First-principles data

Q: What does HSE06 give for the point defect P(Cd) in CdSiP2 chalcopyrite?
A: The PL FWHM (300 K, hole capture, initial charge 0) is 0.39 eV.

Task: estimate the r2SCAN with HSE06 band edges result for the point defect H(i) in tetragonal zircon BiVO4 (remark: further charges may be stable).
Answer: PL FWHM (300 K, hole capture, initial charge 0) 0.70 eV

Task: estimate the r2SCAN+rVV10 with HSE06 band edges result for Ta on Hf's site in HfI4 (C2/c).
Answer: PL band width W(300 K) for electron capture by the +1 state 0.24 eV

Task: estimate the r2SCAN with HSE06 band edges result for the point defect F(i) in KCaF3 (Pnma).
Answer: PL band width W(300 K) for electron capture by the 0 state 1.02 eV